Calculated properties

compound  case  theory  remark  log10 of the uptake rate ratio, surface-oxidized W versus HfO₂, 150 °C  log10 of the uptake rate ratio, surface-oxidized W versus HfO₂, 250 °C  log10 of the uptake rate ratio, surface-oxidized W versus HfO₂, 350 °C
W native oxide (a-WO₃ model, OH coverage 4.1 nm⁻²) versus a-HfO₂ (OH coverage 6.7 nm⁻²)  initial uptake of tetrakis(dimethylamido)hafnium with no inhibitor, precursor gas at 10 Pa  transition-state theory on HSE06-D3(BJ)//r2SCAN+rVV10 (no better than guessing on published processes)  r2SCAN+rVV10 missed its lab check on sticking probabilities; first steps on ideal surfaces, not a film's selectivity; one patch of a glass that a learned potential made; this approach missed its lab check on selectivity; uptake on oxidised W may be too high  0.0  0.0  0.0